When cubic NiMn$_{3}$ [Pm-3n] is calculated with PET-OMat-S (machine-learned potential), the frequency of the lowest Γ-point optical mode (negative values denote imaginary frequencies) is 144.7 cm-1.

When trigonal Sc$_{2}$Sn$_{3}$Se$_{6}$ [P-31m] is calculated with MACE-MPA-0 (machine-learned potential), the frequency of the lowest Γ-point optical mode (negative values denote imaginary frequencies) is 51.52 cm-1.

When monoclinic ordered Ba$_{0.5}$Sr$_{0.5}$O$_{2}$ [C2/m] is calculated with PBEsol+D3(BJ), the frequency of the lowest Γ-point optical mode (negative values denote imaginary frequencies) is 52.99 cm-1.

When monoclinic C$_{6}$H$_{4}$BCl$_{3}$N$_{2}$Se [C2/m] is calculated with PET-OMAD-S+D3(BJ) (machine-learned potential), the frequency of the lowest Γ-point optical mode (negative values denote imaginary frequencies) is 48.06 cm-1.

When HfNi5As [P4/mmm] is calculated with SevenNet-0 (machine-learned potential), the frequency of the lowest Γ-point optical mode (negative values denote imaginary frequencies) is 105.8 cm-1.

We ran MACE-MPA-0 (machine-learned potential) on rhombohedral Sc$_{2}$Bi$_{2}$BaO$_{7}$ [R32] and found that its frequency of the lowest Γ-point optical mode (negative values denote imaginary frequencies) is -57.38 cm-1.

We ran DFT (r2SCAN) on C15 Co$_{2}$Zr and found that its frequency of the lowest Γ-point optical mode (negative values denote imaginary frequencies) is 113.9 cm-1.

When C11H15CuCl2N2O2 [P1] (at 4 GPa) is calculated with rVV10 (remark: doubtful: the cell isn't fully relaxed), the frequency of the lowest Γ-point optical mode (negative values denote imaginary frequencies) is 61.05 cm-1.

We ran DFT-PBEsol on BaSrNi2Rh4In8 [P2/m] and found that its frequency of the lowest Γ-point optical mode (negative values denote imaginary frequencies) is 48.49 cm-1.

When Cr4NiGaS8 [F-43m] is calculated with DFT-PBEsol, the frequency of the lowest Γ-point optical mode (negative values denote imaginary frequencies) is 88.05 cm-1.

We ran hybrid DFT (HSE06) on rhombohedral ordered Cs$_{0.25}$Rb$_{0.75}$GdTe$_{2}$ [R-3m] and found that its frequency of the lowest Γ-point optical mode (negative values denote imaginary frequencies) is 41.90 cm-1.

We ran PET-OMat-S (machine-learned potential) on monoclinic MoTaY$_{2}$CSi$_{2}$ [Cm] and found that its frequency of the lowest Γ-point optical mode (negative values denote imaginary frequencies) is 135.8 cm-1.